α-cristobalite SiO₂(101) with a single-silanol density of 4.9 nm⁻², reaction OH* + phenol → OPh* + H2O (surface group's replacement), 1.63 nm² cell by RPBE//r2SCAN+rVV10 (remark: not checked against measurements) -> forward barrier from the adsorbed state 1.90 eV, ETS relative to the separated reactants 1.68 eV, activation barrier for the reverse reaction, starting from the adsorbed products 1.43 eV
otherwise uncovered germanium (001) surface with 2×1 periodicity, reaction GeH2* → GeH* + H* (decomposition of an adsorbed fragment; the group's H moves to a surface Ge atom that is bonded to its site) bridging neighbouring atoms of two dimers in one row (Ge and Ge), 2.56 nm² cell by rev-vdW-DF2//r2SCAN+rVV10 (remark: r2SCAN+rVV10 missed its lab check on barriers; other bonds change too; the surface rearranged as it relaxed) -> E_act 0.39 eV, backward reaction barrier 0.83 eV
β-Si₃N₄(0001) with a mixed termination of 6.0 NH and 6.0 F per nm², etch step (*N)2(*NH)SiF + HF(g) + HF(g) → (*N)(*NH)SiF2 + *NH + HF(g) (HF breaking the Si-N back bond (to *N), with a second HF as the proton's relay), 1.50 nm² cell by r2SCAN+rVV10 (remark: this method missed its lab check on barriers; the saddle may be that of another motion) -> forward barrier from the adsorbed state 0.88 eV, barrier height relative to the separated reactants 0.10 eV, maximum energy increase from any state to any later state along the reaction path, counting desorption 0.88 eV
(2×1) phase of H-capped Si(001), reaction Si(SiH3)4(g) + H* → Si(SiH3)3* + SiH4(g) (exchange with a surface group; the two bonds swap partners) at a surface Si atom, 2.36 nm² cell by HSE06-D3(BJ)//r2SCAN+rVV10 with a ωB97M-V cluster correction (remark: not checked against measurements) -> forward barrier from the adsorbed state 2.81 eV, ETS relative to the separated reactants 2.07 eV, activation barrier for the reverse reaction, starting from the adsorbed products 2.92 eV, overall barrier height including desorption, max(Ej − Ei) over all states i and later states j 2.81 eV